DFT results

crystal; space group; case; functional; computed Eg^dir [eV]; measured
ordered Mg₀.₅Cd₀.₅Se; P3m1; -; HSE06@PBE; 2.201; -
NaCl-type BaS; -; -; QSGW; 4.255; smallest direct gap 3.94 eV (NaCl type, single crystal, 2 K, direct gap at X point)
HfNI; P4/nmm; -; MS-B86bl; 2.386; -
C₁₄H₁₀N₄O₄; P1̄; at 1 GPa; r2SCAN+D3(BJ); 2.807; -